{"compound": "one cadmium atom on an unsupported, defect-free monolayer of 1H-WSe2", "method": "RPBE on r²SCAN+rVV10 geometries", "remark": "the same calculation in r2SCAN+rVV10 missed its lab check", "binding energy (at its deepest site, against the free atom, positive if bound) [eV]": -0.15, "energy relative to the free atom (at the transition state for passing through) [eV]": 7.12}
{"compound": "Si (silicon)", "system": "defect pair of an interstitial F atom and a substitutional As impurity (F_i–As_Si), charge +1, spin 1/2, about Cs symmetry, nucleus: Si with 4 Si at 2.32 to 2.35 Å, 2.32 Å from the atom with the most spin, mean of 2 alike", "method": "PBEsol on HSE06 geometries", "remark": "this charge is never the stable one; probably depends on the cell's size", "net spin on the atom (in its Voronoi cell) [electrons]": 0.033}
{"compound": "AlN (aluminum nitride)", "space_group": "P6_3mc", "system": "ordered substitutional alloy with Y occupying 1/4 of the Al sites, wurtzite structure, neutral Al3YN4 cell of symmetry P3m1, Y fills whole (0001) planes, in tension along [0001], other stresses relaxed", "method": "RPBE", "remark": "not checked against measurements; earlier instabilities weren't tested", "ideal tensile strength (first peak of the true stress) [GPa]": 26.1, "engineering tensile strain at the peak stress [%]": 13.8, "change in the ideal tensile strength from the pure host's [%]": -26.5}
{"compound": "non-crystalline In–Ga–Zn oxide with [In]:[Ga]:[Zn] = 2:1:1", "system": "In atom (neighbours O at 2.11, 2.13, 2.14, 2.21 and 2.27 Å; nearest metal Ga at 3.29 Å; 4.88 Å from the defect) at an O vacancy (charge +1; the missing O was bonded to 4 In; nearest metals In at 1.9 Å, In at 2.3 Å, In at 2.5 Å, In at 2.7 Å and In at 3.6 Å)", "method": "r²SCAN", "remark": "a learned potential made the glass; this form is never the stable one in HSE06", "net s spin on the atom (in its PAW sphere) [electrons]": 0.002, "net p spin on the atom (in its PAW sphere) [electrons]": 0.001, "net d spin on the atom (in its PAW sphere) [electrons]": 0.001}
{"compound": "alpha-silicon nitride", "space_group": "P31c", "system": "interstitial K atom (K_i)", "method": "DD-RSH-CAM", "remark": "the carriers may be the host's own; a lower state may be missing; a further charge may be stable; this method missed its lab check", "only stable charge [e]": 1}
{"compound": "SiH2(NH2)–NHSiH3 + H3PO4 reaction in water (Si–N cleavage, cluster model of H-rich nitride or polysilazane)", "system": "3 further explicit waters, etchant at 1 mol/L, associative path", "method": "ωB97M-V/SMD//B3LYP-D4", "remark": "this method missed its lab check; the change with temperature is unreliable; probably overstates the barrier, as another protonated group would leave first; ωB97M-V's Si-N barriers are far below those from measured etch rates", "Gibbs energy barrier at 80 °C (largest rise from the reactants or any minimum reached first) [kJ/mol]": 38.1, "log10 of the Eyring rate per bond in s⁻¹ (80 °C, 1 mol/L of etchant)": 7.2, "Gibbs energy barrier at 160 °C (largest rise from the reactants or any minimum reached first) [kJ/mol]": 39.9, "log10 of the Eyring rate per bond in s⁻¹ (160 °C, 1 mol/L of etchant)": 8.1}
{"compound": "[Cu(HO2)3(H2O)2]- in aqueous media", "system": "square pyramidal, doublet, ligand bound by 3 O, protonated at O ×3; ligand, in any protonation state: peroxide", "method": "B3LYP-D4/C-PCM with 12 explicit outer waters", "mean bond length from Cu to the ligand's O [Å]": 1.973, "mean bond length from Cu to water [Å]": 2.268, "number of hydrogen bonds donated to the outer waters": 3, "number of hydrogen bonds accepted from the outer waters": 9}
{"compound": "Al_Hf point defect in Pca21-HfO2, located at the 90° domain wall (head-to-tail configuration, wall plane (011))", "system": "a twin that exchanges b and c, by the operation (a,c,b), charge -1, defect at (0.5, 0.5, 0) of the non-polar parent's cell, one defect per 74 Å² of wall, wall moving with oxygen staying in its cation tetrahedron", "method": "LDA on r²SCAN+rVV10 geometries", "remark": "not checked against measurements", "barrier for the same area of wall without the defect [eV]": 0.088}
{"compound": "MFM capacitor at 0 V (ferroelectric: Pca21 Hf0.5Zr0.5O2 (001), both electrodes: Si-terminated WSi2 (001))", "system": "8 cation planes thick, ordered alloy, tetragonal WSi2 strained to fit the film, abrupt single-domain model, polarization counted from cubic fluorite, polarized from bottom to top, with one O moved from the film's outermost layer into the electrode at the bottom interface, one per 53 Å², neutral cell", "method": "LDA on r²SCAN+rVV10 geometries", "remark": "not checked against measurements; an unfinished lab check has two electrodes in the wrong order", "energy to move that O into the electrode [eV]": 3.38}
{"compound": "the reaction RhCl2* → RhCl* + Cl* on Rh(111) precovered with 9.9 O per nm²", "system": "1.01 nm² cell", "method": "rev-vdW-DF2", "remark": "this method puts whole depositions too far uphill; the layer rearranges into a higher form than its reference, and a lower one may exist; the search may have missed a lower arrangement of the layer", "reaction energy (each species adsorbed separately) [eV]": 0.52}
{"compound": "vacancy-compensated La-doped Pca2₁ Hf0.5Zr0.5O2, La on 6.25% of cation sites and vacancies on 1.56% of O sites", "system": "(111) film at +2% biaxial strain, one quasi-random Hf15Zr15La2O63 cell, lowest unconstrained path found for polarization reversal in 32 formula units", "method": "r²SCAN+rVV10", "remark": "not checked against measurements", "switching barrier [meV per formula unit]": 17.8}
{"compound": "the reaction MoOF3* → MoF3* + O* on Mo(321)", "method": "harmonic transition-state theory on optB88-vdW//rev-vdW-DF2", "remark": "the same calculation in rev-vdW-DF2 missed its lab check on barriers", "log10 of the forward rate constant in s⁻¹ (200 °C)": 6.7, "log10 of the forward rate constant in s⁻¹ (300 °C)": 7.8, "log10 of the forward rate constant in s⁻¹ (400 °C)": 8.6, "log10 of the backward rate constant in s⁻¹ (300 °C, per site at unit coverages)": 5.3}
{"compound": "the gas-phase dissociation Hacnac⁻ → CH3NHC(CH)CH3⁻ + CH3CO", "system": "parent molecule: 4-methylamino-3-penten-2-one", "method": "ωB97M-V//ωB97X-D3(BJ)", "remark": "not checked against measurements; more diffuse functions might bind the anion more; the ion is at best metastable; a dipole-bound anion wouldn't show in this basis", "dissociation energy at 0 K [eV]": 3.35}
{"compound": "Heusler Pd2ScAl", "system": "r2SCAN structure", "method": "HSE06 + Boltzmann transport with a constant mean free path", "remark": "the same calculation in r2SCAN missed its lab check; the lattice has imaginary phonons at 295 K in one or more functionals", "ordinary weak-field Hall coefficient at 295 K (negative if electron-like) [×10⁻¹⁰ m³/C]": 1.21}
{"compound": "adsorbed Ru(CH2CHCH2)(CH2CCH2) on Ru(0001)", "method": "rev-vdW-DF2", "remark": "this method missed its lab check", "formation energy (against Ru(s), CH4(g) and H2(g)) [eV]": 4.99}
{"compound": "elementary step *CH3NH → *CH2NH + *H on the Si/Ti-terminated (131) facet of TiSi2 (C54 structure, a < b < c)", "method": "rev-vdW-DF2", "remark": "the barrier may be too low, as DFT didn't follow the whole path", "C-H distance in the transition state (breaking bond) [Å]": 1.82, "magnitude of the transition state's imaginary frequency (rigid slab) [cm-1]": 186, "net Bader charge on the adsorbate in the transition state [e]": -1.00, "zero-point correction to the forward barrier [eV]": -0.18}
{"compound": "interstitial H in non-crystalline In-Ga oxide of metal ratio In:Ga = 2:1", "system": "mean over sites", "method": "DD-PBE0", "remark": "a learned potential made the glass; not checked against measurements; leaves out levels buried in the valence band, so may be too shallow; some of its traps are shallow in r2SCAN, and may ionise in a larger cell", "filled Kohn-Sham defect level relative to the conduction band minimum (charge -1, as a hydroxyl beside two trapped electrons) [eV]": -1.51}
{"compound": "gas-phase dissociative electron attachment e⁻ + Ru(PhEt)(cod) → Ru(PhEt)⁻ + cod", "system": "PhEt: ethylbenzene, cod: 1,5-cyclooctadiene", "method": "PBE0-D3(BJ)//ωB97X-D3(BJ)", "remark": "not checked against measurements", "thermochemical threshold energy at 0 K [eV]": 3.26}
{"compound": "Cu (copper)", "space_group": "Fm-3m", "system": "pair of substitutional Ru and Cl atoms on the Cu sublattice, 108-site supercell, 4.49 Å apart, on lattice sites 4.37 Å apart, sharing 2 host neighbours", "method": "PBEsol on rescaled r²SCAN geometries", "remark": "the same calculation in r2SCAN missed its lab check on indium's pairs in Cu and Ag; the interaction reaches far, so further shells and periodic images may matter", "binding energy (positive if they attract) [eV]": 0.076}
{"compound": "amorphous InGaZnO4 with a low mass density of 5.53 g cm⁻³", "system": "O atom (neighbours Zn at 1.96 Å (which has 4 O), In at 2.10 Å (4 O), In at 2.28 Å (5 O), In at 2.33 Å (5 O); 2.72 Å from the defect) at an O vacancy (charge +1; the missing O was bonded to 4 In; nearest metals In at 2.2 Å, In at 2.3 Å, In at 2.5 Å, In at 2.5 Å and Ga at 3.5 Å)", "method": "r²SCAN", "remark": "not checked against measurements; a learned potential made the glass; this form is never the stable one in HSE06", "isotropic ¹⁷O hyperfine coupling [MHz]": -57.5, "principal ¹⁷O hyperfine value (smallest in size) [MHz]": -47.9, "principal ¹⁷O hyperfine value (middle in size) [MHz]": -48.2, "principal ¹⁷O hyperfine value (largest in size) [MHz]": -76.3}
{"compound": "(110) face of bare tungsten", "system": "ordered monolayer of the phosphonic acid C8H19O3P (R-PO(OH)2 → RPO3H* + ½ H2, R = octyl)", "method": "optB88-vdW on rev-vdW-DF2 geometries", "remark": "this kind of calculation missed its lab check", "packing density with the lowest energy per molecule (out of 3.54, 4.04 and 4.72) [molecules/nm²]": 4.72}
{"compound": "amorphous SiO2 with a surface OH density of 4.1 nm⁻²", "system": "C atom (bonded to 3 H and Al) of intact adsorbed AlMeCl2, coverage 0.69 per nm²", "method": "r²SCAN ΔSCF on r²SCAN+rVV10 geometries", "remark": "its lab check passed, but had no case like this; one small patch, and a learned potential made the glass; the surface is metastable, as it has a lower form", "core-level C 1s binding energy (from the vacuum level of the adsorbate-free surface, calibrated to one measured line) [eV]": 289.05}
{"compound": "Ga dangling bond with two As and one O back-bond near the Al2O3/cation-terminated In0.5Ga0.5As(001) interface", "system": "0.3 Å into the In0.5Ga0.5As from interface 2, the lower cation-terminated (001) face of In0.5Ga0.5As against Al2O3", "method": "r²SCAN", "remark": "one site in one model; shallow levels aren't counted", "stable charge across the gap of In0.5Ga0.5As [e]": 1}
{"compound": "interstitial H at the coincidence interface of tetragonal MoSi2(110) with TiN(001)", "system": "one solute atom per 1.06 nm², matched at 6:12 surface cells, rotated by 1.7°, TiN strained by 2.7% and -3.8%", "method": "r²SCAN", "remark": "not checked against measurements; an idealized interface, with no sites tried inside the TiN", "segregation energy from an interstitial site in bulk MoSi2 (negative if bound) (most stable site) [eV]": -1.09}